DFT results

TiMo2NbC4 in Pmm2 / r2SCAN / calculated band gap 0.00 eV
B2Al2P3As in P3m1 / PBEsol (remark: doubtful) / static dielectric constant 11.2